crystal, symmetry, functional, result
SnPtIrSiSb, "P2_1, monoclinic", r²SCAN+rVV10, density 11.34 g/cm³; energy above competing phases 42 meV/atom; cohesive energy 5.50 eV/atom; states at Fermi level 0.28 per eV per atom
Au3LaC3, "P2_1/m, monoclinic", DFT-r2SCAN, density 10.73 g/cm³; energy above competing phases 68 meV/atom; cohesive energy 5.67 eV/atom; states at Fermi level 0.24 per eV per atom
ordered ThHf0.5Zr1.5Se3S3, "P1, triclinic", rev-vdW-DF2, density 5.86 g/cm³; energy above competing phases 90 meV/atom
ZrNiAg2, Cmcm, DFT-r2SCAN, density 8.95 g/cm³; energy above competing phases 15 meV/atom; cohesive energy 4.23 eV/atom; states at Fermi level 0.51 per eV per atom